Simulation summary

crystal; system; functional; remark; result
the reaction HCOOH* → HCOO* + H* on Rh(111) precovered with 4.0 CH3C per nm²; 1.01 nm² cell; rev-vdW-DF2; this method missed its lab check on clean surfaces' barriers; "activation barrier from the adsorbed reactant 0.24 eV; reverse activation barrier from the separately adsorbed products 0.89 eV; energy of the transition state less that on the clean surface, both relative to the gas -0.16 eV"
RuO3* → RuO2* + O* on Ru(0001) precovered with 5.9 I/nm²; A = 1.02 nm²; rev-vdW-DF2; "this method missed its lab check on clean surfaces' barriers; the saddle has no imaginary mode on a rigid slab"; "activation barrier from the adsorbed reactant 0.10 eV; reverse activation barrier from the separately adsorbed products 1.23 eV; energy of the transition state less that on the clean surface, both relative to the gas 1.78 eV"
the reaction Mo((CH3)3CN)2(N(CH3)2)2* → Mo((CH3)3CN)2(CH3NCH2)(N(CH3)2)* + H* on Mo(110) precovered with 4.6 H per nm²; 1.75 nm² cell; RPBE//rev-vdW-DF2; -; "activation barrier from the adsorbed reactant 0.45 eV; energy of the transition state relative to the gas-phase reactant 0.12 eV; energy of the transition state less that on the clean surface, both relative to the gas 0.07 eV"
decomposition of adsorbed CCHCHCC to adsorbed CCHCHC and adsorbed atomic carbon on the Ir(211) surface; -; r2SCAN+rVV10//rev-vdW-DF2; "the same calculation in rev-vdW-DF2 missed its lab check; the barrier may be too low, as DFT didn't follow the whole path"; activation barrier from the adsorbed reactant 1.35 eV
*SiH2Cl → *SiH2 + *Cl on t-WSi2(112) (tetragonal phase, Si-terminated); -; r2SCAN+rVV10//rev-vdW-DF2; the same calculation in rev-vdW-DF2 missed its lab check; activation barrier from the adsorbed reactant 0.58 eV
the reaction Ni(Cp)* → Ni(cyclo[CCHCHCHCH])* + H* on Ni/Si-terminated NiSi(010) (axes b < a < c); -; r2SCAN+rVV10//rev-vdW-DF2; the same calculation in rev-vdW-DF2 missed its lab check; activation barrier from the adsorbed reactant 1.43 eV